DFT results

r²SCAN+rVV10//rev-vdW-DF2 run on SiH₃Cl adsorbed on the Si-terminated (101̄2) face of TaSi₂ after preadsorption of 7.9 CH₃ species per nm², 1.53 nm² cell (remark: the same calculation in rev-vdW-DF2 missed its lab check on clean surfaces; the surface itself rearranges; an adsorbed state may be short-lived; it may split as it lands; the layer has a lower arrangement that the search missed) finished: adsorption energy (negative values indicate binding) = -0.50 eV, adsorption energy relative to that on the clean surface (positive = destabilized) = 0.54 eV